Li4PbTiO6 [C2] by r²SCAN → effective mass of electrons 1.00 m0
Cs3TbEr2Se6 (cesium terbium erbium selenide) [C2/m] by r2SCAN+rVV10 → effective mass of electrons 0.45 m0
Ti2Pt2AlSb (titanium platinum aluminum antimonide) [I-42d] by r²SCAN → effective mass of electrons 0.76 m0
NaPb2LaCl8 (sodium lead lanthanum chloride) [P2/m] by r2SCAN+rVV10 → effective mass of electrons 1.40 m0